DFT results

formula, symmetry, method, polycrystalline shear modulus in the Voigt-Reuss-Hill approximation [GPa], Hill-averaged Young's modulus [GPa], C11 [GPa], C12 [GPa], C13 [GPa], C33 [GPa]
In5N2PAs2, R3m, PET-OMAD-S (machine-learned potential), 28.04, 74.49, 108.4, 52.16, 46.71, 146.8
WCu4Al3, "P4/mmm, #123", PET-OMat-S (machine-learned potential), 46.59, 125.7, 216.1, 100.8, 129.9, 134.1